According to r2SCAN, Ba6Sr8Ni (No. 148) has a maximum spin moment within an atomic sphere of 0.29 Bohr magnetons.